Calculated properties

1. rhombohedral ZrBa3Na2P2O8F6 in R-3, No. 148: a learned potential, on a structure that the potential relaxed and DFT didn't MLIP-relaxed volume (no DFT relaxation) 15.98 Å³/atom, MLIP formation energy (MLIP-relaxed structure, no DFT relaxation) -3.344 eV/atom, machine-learned force field energy above the hull of competing phases (MLFF-optimised geometry, not optimised by DFT) 90 meV atom⁻¹
2. Cu5Ge3 in I4/mcm: a learned potential, on a structure that the potential relaxed and DFT didn't MLIP-relaxed volume (no DFT relaxation) 13.92 Å³/atom, MLIP formation energy (MLIP-relaxed structure, no DFT relaxation) 0.160 eV/atom, machine-learned force field energy above the hull of competing phases (MLFF-optimised geometry, not optimised by DFT) 194 meV atom⁻¹
3. cubic Mn3TlO6 in Ia-3, No. 206: a learned potential, on a structure that the potential relaxed and DFT didn't MLIP-relaxed volume (no DFT relaxation) 11.51 Å³/atom, MLIP formation energy (MLIP-relaxed structure, no DFT relaxation) -1.673 eV/atom, machine-learned force field energy above the hull of competing phases (MLFF-optimised geometry, not optimised by DFT) 74 meV atom⁻¹
4. trigonal Bi2BaO in P-3m1, No. 164: a learned potential, on a structure that the potential relaxed and DFT didn't MLIP-relaxed volume (no DFT relaxation) 31.26 Å³/atom, MLIP formation energy (MLIP-relaxed structure, no DFT relaxation) -1.304 eV/atom, machine-learned force field energy above the hull of competing phases (MLFF-optimised geometry, not optimised by DFT) 133 meV atom⁻¹
5. orthorhombic AuNi2Sc3SiSb2 in Imm2, No. 44: a learned potential, on a structure that the potential relaxed and DFT didn't MLIP-relaxed volume (no DFT relaxation) 18.76 Å³/atom, MLIP formation energy (MLIP-relaxed structure, no DFT relaxation) -0.860 eV/atom, machine-learned force field energy above the hull of competing phases (MLFF-optimised geometry, not optimised by DFT) 62 meV atom⁻¹
6. tetragonal ReHf2B2 in P4/mbm, No. 127: a learned potential, on a structure that the potential relaxed and DFT didn't MLIP-relaxed volume (no DFT relaxation) 12.96 Å³/atom, MLIP formation energy (MLIP-relaxed structure, no DFT relaxation) -0.800 eV/atom, machine-learned force field energy above the hull of competing phases (MLFF-optimised geometry, not optimised by DFT) -20 meV atom⁻¹
7. Mg3NiAs2 in P63mc: a learned potential, on a structure that the potential relaxed and DFT didn't MLIP-relaxed volume (no DFT relaxation) 17.82 Å³/atom, MLIP formation energy (MLIP-relaxed structure, no DFT relaxation) -0.529 eV/atom, machine-learned force field energy above the hull of competing phases (MLFF-optimised geometry, not optimised by DFT) 132 meV atom⁻¹
8. GaAlO3 in P63/mmc: a learned potential, on a structure that the potential relaxed and DFT didn't MLIP-relaxed volume (no DFT relaxation) 9.39 Å³/atom, MLIP formation energy (MLIP-relaxed structure, no DFT relaxation) -2.832 eV/atom, machine-learned force field energy above the hull of competing phases (MLFF-optimised geometry, not optimised by DFT) 53 meV atom⁻¹